tetragonal ZnAg2SiTe4 (space group I-4, no. 82), Sb-on-Si substitution, 12.5% Sb doping by r2SCAN+rVV10 → total spin moment per cell 0.902 μB, largest local spin magnetic moment μ_spin 0.105 μB
InGa2Al4P7 (space group Imm2), neutral Ga-on-P antisite (site 2 of 7), 28-atom cell by DFT (r2SCAN) (remark: doubtful: the moment doesn't fit the electron count, so bands are partly filled on this k-mesh) → total spin moment per cell 1 μB, largest local spin magnetic moment μ_spin 0.191 μB
trigonal SbTeCl (space group P3m1, no. 156), neutral Cl vacancy, supercell size: 27 atoms by r2SCAN+D4 (remark: doubtful) → total spin moment per cell 0.500 μB, largest local spin magnetic moment μ_spin 0.058 μB
orthorhombic CaKCl3 (space group Cmcm, no. 63), neutral Ca vacancy, supercell size: 30 atoms by DFT (LDA) → total spin moment per cell 2 μB
monoclinic TaVO4 (space group P2/c, no. 13), neutral Ta self-interstitial, supercell size: 24 atoms by DFT (r2SCAN) (remark: doubtful) → total spin moment per cell 6.999 μB, largest local spin magnetic moment μ_spin 2.111 μB
orthorhombic Rb2As3 (space group Fmmm, no. 69), neutral Rb vacancy (10-fold site), supercell size: 30 atoms by hybrid DFT (HSE06) (remark: doubtful) → total spin moment per cell 0.000 μB, largest local spin magnetic moment μ_spin 0.000 μB
monoclinic Ti3SnO7 (space group P2_1/m, no. 11), Bi-on-Sn substitution, 1 in every 4 substituted by DFT (LDA) (remark: doubtful) → total spin moment per cell 0.000 μB, largest local spin magnetic moment μ_spin 0.000 μB
triclinic MoNCl3 (space group P-1, no. 2), neutral Cl vacancy (site 4 of 6), supercell size: 40 atoms by r2SCAN+rVV10 → total spin moment per cell 1 μB
trigonal ZnLiNaTe2 (space group P3m1, no. 156), Hg-on-Na substitution, 1 in every 9 substituted by vdW-DF2 (remark: doubtful) → total spin moment per cell 0.456 μB, largest local spin magnetic moment μ_spin 0.104 μB
triclinic Nb2Cu3O8 (space group P-1, no. 2), Cr-on-Cu substitution (site 1 of 2), 1 in every 6 substituted by vdW-DF-C09 (remark: not the ground state; doubtful: the moment doesn't fit the electron count, so bands are partly filled on this k-mesh) → total spin moment per cell 3.947 μB, largest local spin magnetic moment μ_spin 2.513 μB
orthorhombic PbTlBr3 (space group Cmcm, no. 63), Se-on-Br substitution (2-fold site), 1 in every 18 substituted by r2SCAN+rVV10 → total spin moment per cell 1 μB, largest local spin magnetic moment μ_spin 0.752 μB
orthorhombic Fe2Cd25S27 (space group Imm2, no. 44), pair in the close arrangement by HISS → total spin moment per cell 8 μB, largest local spin magnetic moment μ_spin 3.662 μB
Rb3NaRu2O8 (space group P-3m1), neutral O vacancy (2-fold site), 42-atom cell by N12 → total spin moment per cell 12 μB, largest local spin magnetic moment μ_spin 1.183 μB
hexagonal WO3 (space group P6_3/mcm, no. 193), neutral O vacancy (next to 1 W), supercell size: 24 atoms by DFT (LDA) (remark: doubtful) → total spin moment per cell 0.001 μB
Sr2SiS4 (space group P21/m), Bi substituting for S (site 2 of 3), 1 in 16 by EV93 → total spin moment per cell 1 μB, largest local spin magnetic moment μ_spin 0.377 μB
half-Heusler CoNbGe, neutral Nb vacancy, supercell size: 48 atoms by r2SCAN+rVV10 → total spin moment per cell 1 μB, largest local spin magnetic moment μ_spin 0.436 μB
hexagonal NiCrP (space group P-62m, no. 189), As-on-P substitution (9-fold site), 1 in every 9 substituted by HISS → total spin moment per cell 28.06 μB, largest local spin magnetic moment μ_spin 3.535 μB
tetragonal GeS2 (space group P4_2/nmc, no. 137), Ru-on-Ge substitution, 1 in every 8 substituted by rev-vdW-DF2 (remark: doubtful: the moment doesn't fit the electron count, so bands are partly filled on this k-mesh) → total spin moment per cell 0.887 μB, largest local spin magnetic moment μ_spin 0.338 μB
monoclinic Fe4La3CaO12 (space group Pm, no. 6), neutral O vacancy (site 7 of 8), supercell size: 40 atoms by HISS → total spin moment per cell 40 μB, largest local spin magnetic moment μ_spin 4.239 μB
monoclinic ThLi2Cs2Se4 (space group C2/m, no. 12), neutral Se vacancy (3-fold site), supercell size: 27 atoms by DFT (r2SCAN) → total spin moment per cell 0.000 μB, largest local spin magnetic moment μ_spin 0.062 μB
monoclinic In6NPAs4 (space group Pm, no. 6), neutral In vacancy (site 1 of 6), supercell size: 24 atoms by DFT-PBEsol (remark: doubtful: the moment doesn't fit the electron count, so bands are partly filled on this k-mesh) → total spin moment per cell 0.775 μB, largest local spin magnetic moment μ_spin 0.181 μB
Ca4OCl6 (space group P63mc), N substituting for O, 1 in 4 by DFT (LDA) → total spin moment per cell 1 μB, largest local spin magnetic moment μ_spin 0.722 μB
trigonal Mg2SrF6 (space group P-31m, no. 162), Cu-on-Mg substitution, 1 in every 6 substituted by PBEsol+U+D3 → total spin moment per cell 1 μB, largest local spin magnetic moment μ_spin 0.799 μB
rhombohedral In2LaKCl6 (space group R3, no. 146), neutral Cl vacancy (site 2 of 2), supercell size: 30 atoms by DFT-PBEsol → total spin moment per cell 1 μB, largest local spin magnetic moment μ_spin 0.158 μB
ilmenite-type TiZnO3 (space group R-3, no. 148), Hf-on-Zn substitution, 12.5% Hf doping by MS1 → total spin moment per cell 2 μB, largest local spin magnetic moment μ_spin 0.329 μB
orthorhombic perovskite NbKO3, Sn-on-Nb substitution, 1 in every 8 substituted by r2SCAN+D3(BJ) (remark: doubtful: the moment doesn't fit the electron count, so bands are partly filled on this k-mesh) → total spin moment per cell 0.556 μB, largest local spin magnetic moment μ_spin 0.043 μB
L12 Pt3Co, Pd-on-Co substitution, 1 in every 8 substituted by r2SCAN+rVV10 (remark: doubtful) → total spin moment per cell 22.66 μB
Ba3NiO4 (space group R-3c), K substituting for Ba, 1 in 12 by LDA+U → total spin moment per cell 8.998 μB, largest local spin magnetic moment μ_spin 1.575 μB
rhombohedral Ca2SrTeO6 (space group R-3, no. 148), neutral Sr vacancy, supercell size: 40 atoms by DFT (r2SCAN) → total spin moment per cell 2 μB, largest local spin magnetic moment μ_spin 0.298 μB
hexagonal diamond Si, substitutional W, 1 in every 36 substituted by DFT-PBEsol → total spin moment per cell 2 μB, largest local spin magnetic moment μ_spin 1.062 μB
Mn4SnO8 (space group C2/m), S substituting for O (site 2 of 3), 1 in 16 by DFT (r2SCAN) (remark: not the ground state) → total spin moment per cell 32 μB, largest local spin magnetic moment μ_spin 3.529 μB
cubic Co7Si (space group Fm-3m, no. 225), Sb-on-Si substitution, 1 in every 4 substituted by DFT-PBEsol (remark: doubtful) → total spin moment per cell 36.63 μB